Calculated properties

At the DFT (r2SCAN) level, NbFe2Ni [P4/mmm] shows an electric field gradient V_zz at Nb of -0.17 ×10²¹ V/m², a η_Q(Nb) of 0.00, a magnitude of C_Q(Nb) of 1.33 MHz, a Nb NQR frequency ν_NQR (highest line) of 0.221 MHz, an electric field gradient V_zz at Fe of -2.74 ×10²¹ V/m² and a η_Q(Fe) of 0.29.